reaction Al(CH3)* → Al* + CH3* on Al/Ni-terminated NiAl(110) precovered with 12.8 Al per nm², cell cross-section 0.94 nm^2 by RPBE//rev-vdW-DF2 => Ea from the adsorbed reactant 0.67 eV, ETS(covered) − ETS(clean), both relative to the gas phase -0.92 eV